Simulation summary

[MACE-MPA-0 (machine-learned potential)] ordered Ba₀.₅Ca₀.₅HfO₃ [Pm, #6] (remark: doubtful): volume = 14.5 Å³/atom